formula & space group & system & method & ΔE vs. the undeformed cell [meV per atom] & direction-averaged in-plane stress σ$_{ip}$ (positive for tension) [GPa] \\
\hline
InGaAlSb3 & Imm2 & +1% biaxial strain in the (100) plane & PET-OMat-S (machine-learned potential) & 1.725 & 0.849 \\